Simulation summary

| compound | space group | case | method | result |
|---|---|---|---|---|
| Pd20Te7 | R-3 | Cd substituting for Pd (site 3 of 4), 1 in 20 | DFT-r2SCAN | a 12.01 angstrom; unit-cell edge length c 11.21 angstrom; relative change in volume per atom 1.405 % |
| Mg2ZrFeRh4 | P4/mmm | - | r2SCAN+rVV10 | DOS within ~0.4 eV of EF 0.266 states/eV per atom; spin polarisation in the vicinity of the Fermi level 2.89 %; largest single-site spin moment (m_max) 3.498 Bohr magnetons |
| ordered Cd0.25Zn0.75Se0.5Te0.5 | R3m | - | DFT-HSE06 | calculated largest energy gap near the Fermi level 1.463 eV; calculated occupied-unoccupied gap 1.463 eV |
| CoGa2Al6(010) | Immm | 11.9 Å film | DFT-PBEsol | calculated band gap 0.00 eV |
| SiGeC3 | Cm | - | MACE-MPA-0 (machine-learned potential) | polycrystalline transverse sound velocity 5.005 km/s; Debye temperature (elastic) 756.7 K |
| barium indium oxide | C2/c | Zn_In, 1 in 8 | DFT-r2SCAN | a 10.46 angstrom; lattice constant b 5.941 angstrom; unit-cell edge length c 10.44 angstrom; relative change in volume per atom -0.590 % |
| Ni3Cu4 | R3m | Ag_Cu (site 1 of 4), 25% Ag | rev-vdW-DF2 | DOS within ~0.4 eV of EF 0.964 states/eV per atom; spin polarisation in the vicinity of the Fermi level -25.06 %; net spin magnetization integrated over the cell 0.727 Bohr magnetons; largest single-site spin moment (m_max) 0.460 Bohr magnetons |
| K3NaMo2O8 | P-3m1 | neutral F interstitial, 42-atom cell | DFT-HSE06 | largest atomic shift in the host crystal 2.192 angstrom |
| H3CuZnO3Cl | P21/m | neutral H interstitial, 36-atom cell, from the pure elements | r2SCAN+D3(BJ) | formation energy 0.48 eV |
| AgGa6 | P4/mmm | Al substituting for Ga (12-fold site), 1 in 24 | DFT-PBEsol | DOS within ~0.4 eV of EF 0.362 states/eV per atom |
| Ru4NiSi5(100) | C2/m | 11.7 Å film | DFT-PBEsol | DOS within ~0.2 eV of EF 0.468 states/eV per atom |
| calcium diantimonide | Fddd | Ga_Sb (next to 4 Ca and 8 Sb), 1 in 16 | DFT-PBEsol | substitutional energy 0.41 eV |